Computed values

* a shorted capacitor of wurtzite Al0.86B0.14N (0001) between Mo(111) electrodes, 8 cation planes thick, ordered alloy with zigzag chains of the rarer cation, bcc Mo strained to fit the film, abrupt single-domain model, at the interface that the polarization points away from: r2SCAN+rVV10 (remark: not checked against measurements) number of contacts per unit area between film Al and electrode Mo atoms 16.1 per nm², shortest contact distance between film Al and electrode Mo atoms 2.83 Å, average contact length d_avg from aluminum in the film to molybdenum in the electrode 2.98 Å